According to r²SCAN + T-matrix and Boltzmann transport, Gd on Si's site in 3C-SiC [F-43m] (charge -1, no free-carrier scattering) (remark: this method missed its lab check on dopants that give free carriers; the defect's scattering is probably a little low; rough, as it's largely extrapolated to long waves) has a lattice thermal conductivity κ$_L$ (300 K, 1e21 defects/cm³) of 48.2 W/m·K.